Simulation summary

In7GaTeSe7 (P3m1) by PBE+D3(BJ) => volume 29.4 Å³ per atom
ordered Ge<sub>0.25</sub>Si<sub>0.75</sub>O<sub>2</sub> (C2/m), under biaxial strain of +1.5% in the (100) plane by rigid-ion Morse (force field) => energy relative to the unstrained cell 7.018 meV/atom, mean in-plane stress, positive in tension 8.556 GPa